Calculated properties

WMoSi4 (Cmme), (110) surface, 5.9 Å film
functional: DFT-LDA
work function: 5.07 eV

GaTlSSe, neutral Tl on the Ga site (Tl_Ga) in a sheet, 36-atom supercell
functional: SCAN
calculated widest gap near the Fermi level: 0.743 eV
calculated gap between filled and empty levels: 0.743 eV

wurtzite AlAs, (11-20) facet, 12.1 Å thick film
functional: RPBE
electron affinity: 3.56 eV
experiment: AlAs (zincblende, F-43m): electron affinity = 3.5 eV (298 K)

SnBaF4, sheet
functional: HSE06@PBE
ionization energy: 6.23 eV